According to PBEsol+DMFT, orthorhombic In$_{2}$AgMnSe$_{2}$S$_{2}$ (Fmm2, #42) has a maximum dynamically screened moment of a d shell in the paramagnetic state of 4.156 μ_B and a largest unscreened (instantaneous) d-shell local moment of 4.221 μ_B.